{"compound": "pristine Rh(111)", "system": "surface Rh atom (bonded to 9 Rh, and to 2 C of the adsorbate; 0.2 Å above the adsorbate-free surface's top heavy atom) beside intact adsorbed C2H4, coverage 1.01 per nm²", "method": "r2SCAN ΔSCF on r2SCAN+rVV10 geometries", "Rh 3d5/2 binding energy (referenced to the Fermi level, calibrated to one measured line) [eV]": 307.28, "Rh 3d5/2 BE shift from the substrate signal [eV]": 0.06, "initial-state contribution to the Rh 3d5/2 core-level shift relative to the substrate peak [eV]": -0.21, "final-state term of ΔE_B(Rh 3d5/2) relative to the substrate peak [eV]": 0.27}